Calculated properties

Pb4SnSe4Te (space group R3m)
functional: rev-vdW-DF2
cell volume per atom: 30 A^3/atom